Computed values

formula; symmetry; method; heat of formation [eV atom⁻¹]
TiTa₃Ge₂Si₆; C2, monoclinic; PBE; -0.40
BiMgK; P4/nmm, tetragonal; PBEsol; -0.50